DFT results

formula & symmetry & case & functional & strain energy per atom [meV per atom] & shear stress σ$_{s}$ [GPa] \\
\hline
ordered KTa$_{0.5}$Nb$_{0.5}$O$_{3}$ & P4/mmm & [100], [001] shear strain component = +2.4% & r2SCAN+rVV10 & 2.343 & 2.440 \\